We ran r2SCAN+rVV10 on Ge–Te–S glass (31 at.% Ge, 15 at.% Te and 54 at.% S) (remark: a learned potential made the glass) and found that its density is 3.298 g/cm³, its Young's modulus is 17.8 GPa, its mean coordination is 2.62, its mean bond length is 2.314 Å and its formation energy is -0.217 eV/atom. We ran r2SCAN+rVV10 on Al0.47Si0.35Ti0.11Ba0.07Ox glass (remark: a learned potential made the glass) and found that its density is 3.046 g/cm³, its Young's modulus is 90.4 GPa, its mean coordination of the cations is 4.57, its mean bond length is 1.888 Å and its formation energy is -3.14 eV/atom. We ran r2SCAN with HSE06's shift on amorphous Ge29Sb23Te41Se7 (remark: a learned potential made the glass) and found that its refractive index at 1550 nm is 5.009. We ran r2SCAN on Zr0.41Hf0.39Nb0.2Ox glass (remark: a learned potential made the glass) and found that its static dielectric constant is 22.9. We ran r2SCAN with HSE06's shift on Al0.75Ba0.25Ox glass (remark: a learned potential made the glass) and found that its calculated Tauc gap is 5.54 eV and its refractive index at 633 nm is 1.693. We ran r2SCAN+rVV10 on As–S glass (15 at.% As and 85 at.% S) (remark: a learned potential made the glass) and found that its density is 2.349 g/cm³, its Young's modulus is 9.89 GPa, its mean coordination is 2.14, its mean bond length is 2.149 Å and its formation energy is 0.0409 eV/atom. We ran r2SCAN+rVV10 on amorphous Al41La30Y21Hf8 oxide (remark: a learned potential made the glass) and found that its density is 5.244 g/cm³, its Young's modulus is 107 GPa, its mean coordination of the cations is 5.71, its mean bond length is 2.205 Å and its formation energy is -3.57 eV/atom. We ran a learned potential on Mg0.54Si0.37Ti0.09Ox glass and found that its density is 2.818 g/cm³, its number density is 81.56 atoms/nm³ and its mean coordination of the cations is 4.61. When Ge–Te–S glass (38 at.% Ge, 29 at.% Te and 33 at.% S) is calculated with r2SCAN (remark: a learned potential made the glass), the static dielectric constant is 16.1. When amorphous Al60Si40 oxide is calculated with HSE06 (remark: a learned potential made the glass), the calculated gap with tail states is 5.59 eV. When Ti0.5La0.41Zr0.09Ox glass is calculated with r2SCAN+rVV10 (remark: a learned potential made the glass), the density is 5.143 g/cm³, the Young's modulus is 99.5 GPa, the mean coordination of the cations is 6.33, the mean bond length is 2.226 Å and the formation energy is -3.58 eV/atom. When Ge–Sb–Te glass (8 at.% Ge, 39 at.% Sb and 53 at.% Te) is calculated with r2SCAN with HSE06's shift (remark: a learned potential made the glass), the refractive index at 1550 nm is 4.868.